DFT results

YAgSi in P-6m2, no. 187
functional: DFT-PBEsol
K_0: 93 GPa

Fr2SeS2 in Cmc21, no. 36
functional: DFT-PBEsol
K_0: 13 GPa

In4AlP4Sb in R3m, no. 160
functional: PET-OMat-S (machine-learned potential)
K_0: 56 GPa

Cd2Hg3SSe4 in R3m
functional: Stillinger-Weber (force field)
K_0: 54 GPa

CuAu-ordered Ga2AsSb
functional: PET-OMAD-S (machine-learned potential)
K_0: 54 GPa

Ca4La2AlInO2 in I4/mmm
functional: MACE-MPA-0 (machine-learned potential)
K_0: 57 GPa

In3Ga2P3Sb2 in R3m
functional: PET-OMat-S+D3(BJ) (machine-learned potential)
K_0: 53 GPa

MgAs2O4 in C2/m, no. 12
functional: MACE-MPA-0 (machine-learned potential)
K_0: 30 GPa

BaCaAuAg in F-43m, no. 216
functional: DFT-HSE06
K_0: 31 GPa

TaW2Si6 in C222, no. 21
functional: DFT-PBEsol
K_0: 221 GPa

Al6PAs5 in P3m1, no. 156
functional: PET-MAD-S 1.6+D3(BJ) (machine-learned potential)
K_0: 73 GPa

Ti4PSb3 in Cmmm, no. 65
functional: DFT-r2SCAN
K_0: 102 GPa

Ca4In in I4/m, no. 87
functional: DFT-HSE06
K_0: 21 GPa

SrRuP in P4/nmm, no. 129
functional: DFT-PBEsol
K_0: 44 GPa

Nb3C2As in P63/mmc, no. 194
functional: DFT-PBEsol
K_0: 238 GPa

CsRbMg2P2 in P4mm, no. 99
functional: DFT-PBEsol
K_0: 24 GPa